atomic H on bare a-InGaZnO4, θ = 0.86 nm⁻² by r²SCAN+rVV10 (remark: a self-trapped state could be lower; the gap nearly closes, so it's sensitive to the cell and method; one small patch, and a learned potential made the glass) → closest bonding distance of adsorbate H to surface O 0.98 angstrom
bare TiSi2 (001) substrate (C54 phase), Cl atom (bonded to Si) of intact adsorbed SiHCl3, θ = 0.64 nm⁻² by r²SCAN on r²SCAN+rVV10 geometries (remark: the thin slab distorts; the surface is metastable, as it has a lower form; at best metastable, as a reacted form is lower; a charge-transfer final state, so the main line may lie higher) → atoms-in-molecules (AIM) charge on Cl with the core vacancy present and its charge counted -0.12 e, extra electrons in the adsorbate's Bader volumes with the core hole relative to the ground state (overestimate of charge transfer) 0.77
TaCr2 (P63/mmc), r2SCAN structure by HSE06 + Boltzmann transport with a constant mean free path (remark: not checked against measurements) → transverse orbital magnetoresistance Δρ/ρ at Bλ = 100 T nm (averaged over three axes) 1.1 %, transverse orbital magnetoresistance Δρ/ρ at Bλ = 1000 T nm (averaged over three axes) 27 %, orbital contribution to the longitudinal magnetoresistance at Bλ = 100 T nm, averaged over x, y and z 0.28 %, orbital contribution to the longitudinal magnetoresistance at Bλ = 1000 T nm, averaged over x, y and z 6.0 %
Si(100)-(2×1) passivated with one H per dimer atom (two per dimer), etch step F2(g) → F (on a further Si and a further Si) + F (on a further Si), with the surface's Si-Si parted (the first reaction of F2 near the Si-Ge back bond of (*Ge)(*Si)(*SiH)SiH; Ge in place of one of the site's Si neighbours), 1.18 nm^2 surface supercell by r²SCAN+rVV10 → ΔE_ZPE for the reaction, from isolated reactants to product 0.05 eV
In3AlAs4 (No. 215), point defect C_In, ordered alloy by DD-RSH-CAM (remark: spin-orbit coupling matters here, and is left out; this method missed its lab check) → (+1/0) donor level above the valence band 1.10 eV, (+1/0) donor level below the conduction band 0.05 eV
the reaction CH3C(O)2CHC(CH3)O* → CH3C(O)2CHC(CH2)O* + H* on Ru(10-15) by rev-vdW-DF2 → carbon-hydrogen distance in the activated complex (bond being broken) 1.45 angstrom, modulus of the imaginary harmonic frequency of the transition structure on a rigid slab 869 1/cm, Bader charge on the adsorbate in the transition state (net) -1.54 e, zero-point energy correction to the forward activation energy -0.13 eV
hydroxylated β-Ga2O3(010) with 5.8 terminal and 5.8 bridging OH/nm², reaction O-H* + SnBr4 → O-SnBr3* + HBr (first ligand exchange), periodic surface cell, 1.37 nm² by transition-state theory on ωB97M-V//r²SCAN+rVV10 (remark: r2SCAN+rVV10 missed its lab check on barriers; a higher saddle may lie on the way; a lower path may exist; the products lie above the transition state) → base-10 logarithm of the per-site rate (s⁻¹, per free site) of barrier crossing from the gas at 1 Torr and 400 °C 0.4, log10 of the rate coefficient in s⁻¹ for crossing the barrier out of the adsorbed state at 100 °C -6.5, log10 of the rate coefficient in s⁻¹ for crossing the barrier out of the adsorbed state at 200 °C -2.4, log10 of the rate coefficient in s⁻¹ for crossing the barrier out of the adsorbed state at 300 °C 0.3, log10 of the rate coefficient in s⁻¹ for crossing the barrier out of the adsorbed state at 400 °C 2.2
HfZrO4 (Pc), Si on Hf's site next to a vacancy of O, polar orthorhombic phase, Hf and Zr in alternate (001) planes, charge +2, on the O site with 2 Hf at 2.04 to 2.14 Å and 1 Zr at 2.17 Å, atom: Hf with 6 O at 2.05 to 2.17 Å, 2.3 Å from the defect by r²SCAN ΔSCF (remark: such values missed their lab check, which had only other elements; the frozen core may make Hf's shifts 10 to 20% too large) → ΔBE(Hf 4f) vs. defect-free bulk 0.47 eV, Hf 4f BE shift due to initial-state effects, relative to the perfect lattice 0.47 eV, final-state term of the Hf 4f CLS (referenced to the defect-free bulk) 0.00 eV
amorphous In-Ga-Zn oxide (In:Ga:Zn = 2:2:1), O atom (bonded to 1 In, 2 Ga and 1 Zn at 1.92 to 2.26 Å), defect-free, quenched sample 2 by r²SCAN (remark: such values missed their lab check; a learned potential made the glass) → C_Q (e²qQ/h) of ¹⁷O -2.53 MHz, electric-field-gradient (EFG) asymmetry η 0.50
W (Im-3m), Al migration by the vacancy mechanism, path: the lowest for long-range travel, on W's site, paired with a vacancy of W by r²SCAN (remark: the same calculation in PBEsol missed its lab check) → ΔP_min, lowest principal value of the transition-state elastic dipole tensor less the orientational average of the ground-state one (P > 0 for expansion) -3.8 eV, intermediate principal value of the saddle-point elastic dipole tensor relative to the orientation-averaged ground state (positive = expansive) 3.9 eV, ΔP_max, largest principal elastic dipole of the transition state after subtracting the orientation-averaged ground-state dipole (positive for dilatation of the crystal) 5.8 eV
cubic CaAuBi by RPBE + Boltzmann transport with electron-phonon scattering (remark: the same calculation in r2SCAN missed its lab check on Hall coefficients for a constant mean free path; without dispersion, so weakly bound layers or chains may lie too far apart) → initial slope dρ_H/dB of the ordinary Hall resistivity at 295 K (negative if electron-like) -37.2 ×10⁻¹⁰ m³/C, lattice-scattering-limited Hall mobility at 295 K 130 cm²/(V s)
fluorinated (-111) surface of monoclinic ZrO2 with 18.0 F atoms per nm², reaction Zr* + F* + SiCl4(g) → ZrCl* + SiFCl3(g) at a top Zr atom (originally bonded to already come out onto the surface, 6.4 Å from its site, and has 6 F), rebuilt surface geometry, in-plane cell area 1.33 nm² by RPBE//r²SCAN+rVV10 (remark: not checked against measurements; the surface has many rebuilt forms, and lower ones may exist; the surface is metastable, as it has a lower form) → reaction energy of the ligand uptake step -0.14 eV
iron (Fe) (No. 229), (110) cleavage through a layer of substitutional Sb on Fe sites, Sb areal density 4.55 nm⁻², i.e. 1 per 4 in-plane primitive cells, uncharged cell, interlayer spacing 1.97 Å at the cut by r²SCAN+rVV10 on rescaled PBEsol geometries (remark: the same calculation in PBEsol missed its lab check) → change in relaxed work of separation per Sb atom (bulk-to-surface segregation energy, negative if embrittling) -2.28 eV, relative change in relaxed work of separation with respect to the pure crystal -27.6 %
zinc-blende indium antimonide (No. 216), point defect Cr_i, μi = μi(pure element) for every species by r²SCAN+rVV10 with HSE06 band edges (remark: an unsure finite-size correction; a lower state may be missing; not checked against measurements) → formation energy with the Fermi level at midgap 1.11 eV, preferred defect charge q with the electron chemical potential at mid-gap 1 e
polar orthorhombic (Pca21) HfO2 with Ca on 3.12% of the cation sites, compensating vacancies on 1.56% of the O sites and uncompensated vacancies on 1.56% of the O sites, stress-free, one quasi-random Hf31CaO62 cell, lowest unconstrained path found for polarization reversal in 32 formula units by r²SCAN (remark: not checked against measurements; a path that begins at a vacancy wasn't tried) → ferroelectric switching energy barrier 59.9 meV per formula unit
silanol-terminated SiO2(101) in the α-cristobalite structure, αOH = 4.9 OH/nm² (single silanols only), reaction OH* + EtSH → SEt* + H2O (surface group's replacement), periodic surface cell, 1.63 nm² by ωB97M-V//r²SCAN+rVV10 with a CCSD(T) cluster correction (remark: not checked against measurements) → activation barrier relative to the adsorbed state 1.84 eV, TS energy vs. separated reactants 1.24 eV, barrier for the back reaction of the adsorbed products 1.32 eV
amorphous In-Ga oxide (In:Ga = 1:5), Ga atom (bonded to 4 O; 3.77 Å from the defect) at interstitial H (charge -1; as a hydroxyl; nearest metals Ga at 2.4 Å, Ga at 2.7 Å, In at 2.7 Å, Ga at 2.9 Å and Ga at 3.6 Å) by HSE06 on r²SCAN geometries (remark: such values missed their lab check; a learned potential made the glass; metals trap two of the electrons, and in HSE06 such forms are almost never as stable as charge +1; includes a lasting rearrangement of the glass) → ⁷¹Ga quadrupole coupling C_Q (eQV_zz/h) 26.4 MHz
AlH3/Rh(111) by detailed balance with unit sticking on RPBE//rev-vdW-DF2 (remark: the same calculation in rev-vdW-DF2 missed its lab check on binding energies) → base-10 logarithm of the desorption rate constant in s⁻¹ at 200 °C -16.3, base-10 logarithm of the desorption rate constant in s⁻¹ at 300 °C -10.7, base-10 logarithm of the desorption rate constant in s⁻¹ at 400 °C -6.8
amorphous 1:1:2 indium-gallium-zinc oxide, Ga atom (bonded to 4 O; 3.86 Å from the defect) at interstitial H (charge -1; as H on metal; nearest metals Zn at 1.7 Å, In at 2.1 Å, Zn at 2.3 Å, Ga at 2.6 Å and In at 3.2 Å) by HSE06 on r²SCAN geometries (remark: such values missed their lab check; a learned potential made the glass; usually not the lowest form at this charge) → ⁷¹Ga quadrupole coupling C_Q (eQV_zz/h) -16.0 MHz
gas-phase dissociative electron attachment e⁻ + As(vinyl)3 → As(vinyl)2 + C2H3⁻ by PBE0-D3(BJ)//ωB97X-D3(BJ) (remark: not checked against measurements) → thermochemical onset at 0 K 2.23 eV
an isolated pair of neutral Cl and Se atoms, lowest electronic state found, relative to the separate atoms by scalar-relativistic ωB97M-V (remark: not checked against measurements) → interaction energy ΔE_int at 1.8 Å -1.141 eV, interaction energy ΔE_int at 2 Å -2.606 eV
an O vacancy in amorphous In-Ga oxide (In:Ga = 1:1), 180-atom sample no. 5 by HSE06 + transition-state theory with r²SCAN prefactors (remark: a learned potential made the glass; not checked against measurements) → Ea(D) of the defect (q = +2, 100–400 °C) 0.92 eV, log10 D0 (cm²/s), q = +2, 100–400 °C -2.0
Mo5Si3 (I4/mcm), Mo vacancy, site of multiplicity 4 and symmetry -42m by PBEsol + dilute-defect thermodynamics with r²SCAN vibrations (remark: the same calculation in r2SCAN missed its lab check on diffusion in compounds) → log10 of the equilibrium defect concentration per lattice site at 400 °C in the stoichiometric crystal -9.4, log10 of the equilibrium defect concentration per lattice site at 400 °C with 0.2 at.% excess Mo -11.8, log10 of the equilibrium defect concentration per lattice site at 400 °C with 0.2 at.% excess Si -7.0
gaseous PFCl, name: chlorofluorophosphorus by ωB97M-V//ωB97X-D3(BJ) → P 3p AO contribution to the ionized MO (vertical ionization) 76 %, Cl 3p AO contribution to the ionized MO (vertical ionization) 14 %, F 2p AO contribution to the ionized MO (vertical ionization) 8 %, root-mean-square orbital radius r_rms of the electron removed by vertical ionization 1.6 angstrom